{"formula": "Rh(hfac) adsorbed on Rh(211)", "case": "hfac: hexafluoroacetylacetonate", "xc": "rev-vdW-DF2", "longest intra-adsorbate C-F bond length [Å]": 1.36}
{"formula": "Cu(hfac)2 adsorbed on Al-terminated θ-CuAl2(001) precovered with 21.9 Cu per nm²", "case": "1.83 nm² cell, hfac: hexafluoroacetylacetonate", "xc": "rev-vdW-DF2", "remark": "the surface itself rearranges; the layer rearranges into a lower form than its reference; it may split as it lands; the layer is metastable", "longest intra-adsorbate C-F bond length [Å]": 1.36}
{"formula": "Zn(hfac) adsorbed on Ru(0001)", "case": "hfac: hexafluoroacetylacetonate", "xc": "rev-vdW-DF2", "remark": "some starts fell apart, so it may be short-lived", "longest intra-adsorbate C-F bond length [Å]": 1.38}
{"formula": "BOC(CF3)(CHC(CF3)(O)) adsorbed on Ir(211)", "xc": "rev-vdW-DF2", "longest intra-adsorbate C-F bond length [Å]": 1.36}